First-principles data

| Formula | Space group | System | Functional | Calculated lowest direct bandgap [eV] | measured |
|---|---|---|---|---|---|
| In₄GaAlAs₆ | Cm | -0.8% equibiaxial strain in (001) | r2SCAN | 0.482 | - |
| Kr (krypton) | Fm-3m | - | DD-r²SCANH | 12.21 | Kr (solid, Fm-3m): band gap = 11.7 eV (from Wannier series limit, n=2 and 3 lines, optical exciton series) |